{"compound": "Ag6LiNaI8", "space_group": "F-43m", "method": "PBE+D3(BJ)", "remark": "doubtful: it includes the strain energy of another functional's geometry", "LiAg3I4–NaAg3I4 mixing energy (P-43m endmembers as reference) [meV per atom]": 3.896}